First-principles data

When tetragonal AcSbOSe₂ (P4/nmm, #129) is calculated with r2SCAN+D3(BJ), the formation energy is -1.86 eV/atom.
When tetragonal Y₅Ag (P4/mmm, #123) is calculated with PBEsol, the formation energy is -0.08 eV/atom.
We ran GAM on rhombohedral Ba₆Mo₃WO₁₈ (R3, #146) (remark: doubtful: it includes the strain energy of another functional's geometry) and found that its formation energy is -2.21 eV/atom.
We ran LDA on monoclinic Sn₂Si₅C (Cm, #8) (remark: doubtful: it includes the strain energy of another functional's geometry) and found that its formation energy is 0.24 eV/atom.
When Sr8Cd2In2Sn3Si (Fmm2) is calculated with r2SCAN, the formation energy is -0.59 eV/atom.
When P2S3 (P21/c) is calculated with rev-vdW-DF2, the formation energy is -0.25 eV/atom. In experiments on P2S3 (phase not stated), the formation enthalpy is -0.167 eV/atom (relative to white phosphorus).
When tetragonal WFe₂Ni (I-4m2, #119) is calculated with r2SCAN, the formation energy is 0.14 eV/atom.
When monoclinic LiCrGe₂O₆ (C2/c, #15) is calculated with BEEF-vdW (remark: doubtful: it includes the strain energy of another functional's geometry), the formation energy is -1.84 eV/atom.